First-principles data

Calculations on cadmium carbodiimide in R-3m, no. 166 with r2SCAN+rVV10 yield a rigidity modulus of 21.1 GPa and a Young's modulus of elasticity of 59.1 GPa.

With r2SCAN, we obtain for tetragonal scheelite bismuth vanadium tetraoxide in I41/a, no. 88 a rigidity modulus of 46 GPa and a Young's modulus of elasticity of 124 GPa.

With r2SCAN+rVV10, we obtain for Cs2SeS in Imm2, no. 44 a rigidity modulus of 2.5 GPa and a Young's modulus of elasticity of 7 GPa.

Calculations on NaAgF4 in I4/mcm, no. 140 with r2SCAN yield a rigidity modulus of 23 GPa and a Young's modulus of elasticity of 58 GPa.

Calculations on LuThRh8B8 in P-4m2, no. 115 with r2SCAN yield a rigidity modulus of 98.1 GPa and a Young's modulus of elasticity of 260 GPa.

Calculations on Cs2HgPdBr6 in I4/mmm, no. 139 with r2SCAN+rVV10 yield a rigidity modulus of 10.1 GPa and a Young's modulus of elasticity of 25.9 GPa.

With r2SCAN, we obtain for sodium lanthanum oxide in I41/amd, no. 141 a rigidity modulus of 36 GPa and a Young's modulus of elasticity of 94 GPa.

With r2SCAN, we obtain for Na2InO2F in P63/mmc, no. 194 a rigidity modulus of 51.1 GPa and a Young's modulus of elasticity of 128 GPa.